First-principles data

Within r2SCAN0, a phosphorus atom occupying an antimony lattice site (next to 3 Ga and 1 In) in InGa5Sb6 (indium gallium antimonide) (P2, no. 3) (substitution level 1/12) is found to have a calculated largest spacing between adjacent energy levels near the Fermi level of 1.172 eV and a calculated HOMO-LUMO gap of 1.172 eV.
A neutral carbon monovacancy in Y8CN3 (R-3m, no. 166) (relative to the pure elements, supercell of 48 atoms) was studied in PET-OMat-S (machine-learned potential), where its formation energy E_f equals 1.71 eV.
Within MACE-MPA-0 (machine-learned potential), BaRu2O8 (C2/m) is found to have a compression modulus of 25 GPa.
A 2D sheet of Ta2Cr2O11 (tantalum chromium oxide) (R-3m, no. 166) (1 monolayer) was studied in r2SCAN+D3(BJ), where its VBM depth below vacuum equals 8.72 eV.
Within DFT (LDA), FeNi2O4 (Fd-3m) (remark: doubtful: it includes the strain energy of another functional's geometry) is found to have a ΔH_f of -1.25 eV per atom.
Within DFT-HSE06, Li2SrSe2 (lithium strontium selenide) (P-3m1, no. 164) is found to have a calculated largest spacing between adjacent energy levels near the Fermi level of 3.838 eV and a calculated HOMO-LUMO gap of 3.838 eV.
Within DFT-HSE06, Al3In3PAs5 (P1, no. 1) is found to have a ΔH_f of -0.49 eV per atom.
Within DFT-PBEsol, a neutral Zn vacancy (site 1 of 2) in Rb2Zn3O4 (C2/c) (36-atom cell, from the pure elements) is found to have a formation energy E_f of 4.14 eV.
The (1 0 0) facet of CaCoNiSi2 (calcium cobalt nickel silicide) (I-4m2, no. 119) (3.9 Å slab) was studied in DFT-r2SCAN, where its calculated bandgap equals 0.00 eV.
Y substituting for U in UReB3 (P63/mmc) (1 in 6) was studied in DFT-HSE06 (remark: doubtful: it includes the strain energy of another functional's geometry), where its substitution energy equals 0.33 eV.
Within PET-OMAD-S (machine-learned potential), the (0 1 0) facet of Rb2HOBr (P2_1/m, no. 11) (6.6 Å slab) is found to have an E_surf of 0.22 J m-2.
Zn4Sn2SiGeN8 (Pm, no. 6) was studied in DFT-HSE06, where its calculated bandgap equals 2.28 eV.